We ran G0W0@ωB97X-D3(BJ)//ωB97X-D3(BJ) on gaseous Zr(vinyl)4 (name: tetravinylzirconium) (remark: not checked against measurements) and found that its BE of occupied level 7 (levels counted from the highest, degeneracies grouped) is 13.9 eV, its BE of occupied level 8 (levels counted from the highest, degeneracies grouped) is 15.5 eV, its BE of occupied level 9 (levels counted from the highest, degeneracies grouped) is 18.3 eV, its BE of occupied level 10 (levels counted from the highest, degeneracies grouped) is 18.5 eV, its BE of occupied level 11 (levels counted from the highest, degeneracies grouped) is 23.8 eV and its BE of occupied level 12 (levels counted from the highest, degeneracies grouped) is 36.2 eV.